DFT results

Calculations on the O atom (of those within 4 Å) whose 1s level changes most at interstitial H (charge -1) in amorphous In-Ga-Zn oxide (In:Ga:Zn = 1:3:6) with r2SCAN meta-GGA (remark: such values missed their lab check; a learned potential made the glass; some sites include a lasting rearrangement of the glass; most sites probably have a lower form) yield a mean magnitude of the ¹⁷O quadrupolar coupling constant C_Q over the 3 sites coordinated by 1 Ga and 3 Zn of 2.68 MHz.

Calculations on one H2O molecule in normal-density amorphous SiO₂ generated by bond switching (at the migration bottleneck of one glass model, inside a ring with 7 Si and 7 O members, centred 2.33 Å from the nearest atom before gas insertion, tightest contact 1.80 Å from guest H to host O) with PBE0-D3(BJ) on r²SCAN+rVV10 geometries (remark: not checked against measurements; the glass is a bond-switching model) yield a permeation barrier (highest point on the lowest-barrier path through the glass, relative to the free gas) of 0.39 eV and a diffusion barrier (highest point on the lowest-barrier path through the glass, relative to the lowest-energy site) of 0.91 eV.